* GeSiC2 (R3m, #160), -1% uniaxial deformation along [0001]: DFT-PBEsol total energy per atom referenced to zero strain 1.709 meV atom⁻¹, σ (uniaxial, tension positive) -4.685 GPa
* NaLi2Se9 (Imm2, #44): DFT-PBEsol (remark: without LO-TO splitting) highest-frequency Γ mode without LO–TO splitting 272 cm-1
* In2Al2SbAs3 (P-4m2, #115): DFT-r2SCAN V/N 27.0 Å3/atom
* TiCuZnIn (Pmmm): PET-OMAD-S (machine-learned potential) formation energy per atom -0.12 eV atom⁻¹
* RbNaHgF6 (P312): DFT-r2SCAN (remark: doubtful: two programs disagree under PBEsol) length of lattice vector c 5.912 Å
* 2H-SiC (P63mc, #186), -1.2% uniaxial deformation along [1-100]: GFN1-xTB (tight binding) theoretical direct band gap 4.172 eV; vs measured: unstrained SiC (3C, F-43m): smallest direct gap 6.0 eV (298 K)
* Co5Al4Ge (P4/mmm, #123): DFT (LDA) mean density of states in a window of roughly ±0.2 eV centred on E_F 0.664 states/eV per atom, degree of spin polarisation around E_F 11.58 %, largest atomic spin magnetic moment 0.391 μB
* NiPSe (P3m1, #156): DFT-HSE06 mean density of states in a window of roughly ±0.2 eV centred on E_F 0.293 states/eV per atom, average electron speed at the Fermi level 8.283 10⁵ m/s
* Zr4NiSn (I422, #97): DFT-HSE06 mean density of states in a window of roughly ±0.2 eV centred on E_F 0.897 states/eV per atom
* LaCrSi2 (Cmcm): DFT-HSE06 (remark: not the ground state) theoretical band gap 0.00 eV
* Hf2N (I41/amd, #141): TM mean density of states in a window of roughly ±0.2 eV centred on E_F 0.416 states/eV per atom
* LuAl2Ga2N5 (R3m, #160): DFT-r2SCAN CBM effective mass 0.25 m_e